Calculated properties

W2SSe3 (P3m1), -1.5% uniaxial strain along [1-100], other dimensions held
functional: GFN1-xTB (tight binding)
elastic strain energy: 2.512 meV per atom
uniaxial stress (tension positive): -2.991 GPa